BeB2O4 (P-42m)
functional: r²SCAN
crystal density: 3.32 g/cm^3
cohesive energy: 6.49 eV/atom

Rb4BiSnI3 (R3m)
functional: HSE06
calculated minimum direct band gap: 0.55 eV

TlYC4N4 (P4/nbm)
functional: a learned potential, on a structure that the potential relaxed and DFT didn't
mean atomic volume of the structure optimised with a machine-learned potential and not with DFT: 16.32 Å3/atom
ΔE_f with both energy and relaxation from an ML potential instead of DFT: 0.067 eV/atom
machine-learned force field energy above the hull of competing phases (MLFF-optimised geometry, not optimised by DFT): 535 meV/atom

half-Heusler CaAuBi
functional: r²SCAN
crystal density: 8.99 g/cm^3
signed distance to the hull of all other phases (positive above): -118 meV/atom
cohesive energy: 3.41 eV/atom
total DOS at the Fermi energy: 0.09 per eV per atom